First-principles data

Within ωB97X-D3(BJ), the gas-phase abstraction Rh(EtCp)(CO)2 + CH3 → Rh(cyclo[C(CH2CH2)CHCHCHCH])(CO)2 + CH4 is found to have a Hirshfeld atomic charge of rhodium in product 1 of 0.21 e, a new C–H bond length in the second product of 1.10 Å, a MBO of the newly formed C–H bond in product 2 of 1.00 and a Hirshfeld charge at the C center of the second product of -0.17 e.